Simulation summary

According to HSE06, AlB3P2Bi2 (Cmm2) has an electronic density of states near the Fermi level (within about 0.2 eV) of 0.248 states/eV per atom.
At the PBEsol level, GaRh7 (Fm-3m) shows a lowest optical phonon frequency at Γ (imaginary shown as negative) of 115.8 cm⁻¹, a λep of 0.365 and a conduction-electron mean free path at 300 K of 6.836 nm.
According to r2SCAN, CdTl2GeS4 (I-42m) has a harmonic mean of the directional hole effective masses of 0.789 mₑ.
According to optPBE-vdW, La5C (R-3m) has a formation energy of -0.09 eV/atom.
At the HSE12 level, GeSi2 (P-3m1) ((0001)-plane biaxial strain: +3%) shows a calculated minimum vertical band gap of 1.416 eV.
At the DD-RSH-CAM level, Ag2CaGeS4 (I222) shows a calculated electronic band gap of 1.79 eV.
According to r²SCAN+D3(BJ), F (R-3m) (at 6 GPa) (remark: doubtful) has a volume of 10.7 Å³ per atom.
According to r2SCAN, TaNb5As2P4 (Imm2) (remark: without LO-TO splitting) has an ω_max(Γ) of 388 cm⁻¹.